Simulation summary

At the r2SCAN ΔSCF on r2SCAN+rVV10 geometries level, a surface Mo atom (bonded to O and 10 Mo, and to Cl of the adsorbate; 1.1 Å below the adsorbate-free surface's top heavy atom; one of 4 alike) beside reacted Si2Cl6 (split into Cl4Si2 (on O) and 2 × Cl (on Mo)) on Mo(110), with half a layer of O in threefold hollows (2×1) (coverage 0.89 per nm²) (remark: its lab check passed, but had no case like this; other products may be lower) shows a core-level Mo 3d5/2 binding energy (from the Fermi level, calibrated to one measured line) of 228.11 eV, a core-level Mo 3d5/2 binding-energy shift (relative to the substrate's own line) of 0.22 eV, an initial-state part of the Mo 3d5/2 shift (relative to the substrate's own line) of 0.36 eV and a final-state (screening) part of the Mo 3d5/2 shift (relative to the substrate's own line) of -0.14 eV.
According to RPBE ΔSCF on r2SCAN+rVV10 geometries, a Mo atom (bonded to 5 C, and to 4 Ru of the surface) of intact adsorbed Mo(C6H6)2 on bare Ru(0001) surface (surface concentration Γ = 0.99 nm⁻²) (remark: its lab check passed, but had no case like this; partly dissociated, with a bond stretched by over 18%; its calibration, in a metal, may not carry over; at best metastable, as a reacted form is lower; less sure for a transition metal in a compound) has a core-level Mo 3d5/2 binding energy (from the Fermi level, calibrated to one measured line) of 227.78 eV.
At the r2SCAN ΔSCF on r2SCAN+rVV10 geometries level, a Mo atom (bonded to 2 O and 2 Cl, and to 2 O of the surface) of intact adsorbed MoO2Cl2 on bare monoclinic ZrO2(-111) (coverage 0.75 per nm²) (remark: its lab check passed, but had no case like this; its calibration, in a metal, may not carry over; at best metastable, as a reacted form is lower; less sure, as electrons probably drifted into a level that the hole pulls down; functionals disagree widely; less sure for a transition metal in a compound) shows a core-level Mo 3d5/2 binding energy (from the vacuum level of the adsorbate-free surface, calibrated to one measured line) of 237.38 eV.
At the r2SCAN ΔSCF on r2SCAN+rVV10 geometries level, a Mo atom (bonded to 6 F) of gaseous molybdenum hexafluoride (MoF6) (isolated molecule) (remark: its lab check passed, but lacked some of these elements; its calibration, in a metal, may not carry over; functionals disagree widely; less sure for a transition metal in a compound) shows a core-level Mo 3d5/2 binding energy (from the vacuum level, calibrated to one measured line) of 243.67 eV.
According to RPBE ΔSCF on r2SCAN+rVV10 geometries, a Mo atom (bonded to 2 O and 2 Cl, and to Co of the surface) of intact adsorbed MoO2Cl2 on bare Co(0001) surface (surface concentration Γ = 1.19 nm⁻²) (remark: its lab check passed, but had no case like this; partly dissociated, with a bond stretched by over 18%; its calibration, in a metal, may not carry over; at best metastable, as a reacted form is lower; about the mean of a spin-split line; less sure for a transition metal in a compound) has a core-level Mo 3d5/2 binding energy (from the Fermi level, calibrated to one measured line) of 229.20 eV.
According to PBEsol ΔSCF on r2SCAN+rVV10 geometries, a Mo atom (in ClMoO2; bonded to 2 O and Cl, and to 3 O of the surface) of the adsorbed product of the step O-H* + MoO2Cl2 → O-MoO2Cl* + HCl on GaN(0001) with its top Ga layer fully capped by OH and H2O in a 3:1 ratio (surface concentration Γ = 0.95 nm⁻²) (remark: its lab check passed, but had no case like this; the slab has an unscreened polarization field; the surface is metastable, as it has a lower form; the slab's own field lowers the top's lines by roughly 0.2 eV against the substrate's; its calibration, in a metal, may not carry over; the product may have lower forms; less sure, as electrons probably drifted into a level that the hole pulls down; functionals disagree widely; less sure for a transition metal in a compound) has a core-level Mo 3d5/2 binding energy (from the vacuum level of the adsorbate-free surface, calibrated to one measured line) of 236.29 eV.
According to r2SCAN ΔSCF on r2SCAN+rVV10 geometries, a Mo atom (bonded to O and 4 Cl, and to Si and Ni of the surface) of intact adsorbed MoOCl4 on clean (010)-oriented NiSi surface (Pnma convention, b shorter than a and c) (surface concentration Γ = 0.89 nm⁻²) (remark: its lab check passed, but had no case like this; the thin slab distorts; the surface is metastable, as it has a lower form; its calibration, in a metal, may not carry over; at best metastable, as a reacted form is lower; less sure for a transition metal in a compound) has a core-level Mo 3d5/2 binding energy (from the Fermi level, calibrated to one measured line) of 228.90 eV.